Computed values

r2SCAN+rVV10 gives the reaction SH* → S* + H* (decomposition of an adsorbed fragment; the group's H moves to a surface Si atom that is two bonds from its site, and its S atom bonds to a surface Si atom that is two bonds from its site) at the two atoms of one dimer (Si-SH and Si-H) on otherwise clean Si(001)-2×1 (2.36 nm² cell) a ΔZPE‡ from the initial state of the path of -0.08 eV.
r2SCAN+rVV10 predicts that the reaction Si-O-H* + HfCl4 → Si-O-HfCl3* + HCl (next cycle's ligand exchange; following O-H* + SiCl4 → O-SiCl3* + HCl and then O-SiCl3* + H2O → O-SiCl2(OH)* + HCl and then O-SiCl2(OH)* + H2O → O-SiCl(OH)2* + HCl and then O-SiCl(OH)2* + H2O → O-Si(OH)3* + HCl; the grafted Si is bonded to one O of the surface) on α-cristobalite SiO2(101) with 4.9 single silanols per nm² (1.63 nm² cell) has a ZPE(TS) − ZPE(adsorbed state) of -0.12 eV, a zero-point vibrational contribution to the energy of the activated complex, relative to the separated reactants of -0.12 eV, a ΔZPE_ads before reaction of 0.00 eV and a zero-point correction to ΔE_rxn, from the separated reactants to the separated products of -0.13 eV.